DFT results

According to r2SCAN ΔSCF on r2SCAN+rVV10 geometries, a surface Ga atom (bonded to 5 O; 1.7 Å below the adsorbate-free surface's top heavy atom) beside reacted GaEt3 (split into C4H10Ga (on O) and C2H5 (on Ga)) on bare β-Ga2O3(010) (coverage 0.73 per nm²) (remark: its lab check passed, but had no case like this; the surface is metastable, as it has a lower form; other products may be lower) has a Ga 2p3/2 binding energy shift relative to the substrate peak of 0.39 eV, an initial-state contribution to the Ga 2p3/2 core-level shift relative to the substrate peak of 0.44 eV and a final-state contribution to the Ga 2p3/2 core-level shift relative to the substrate peak of -0.05 eV.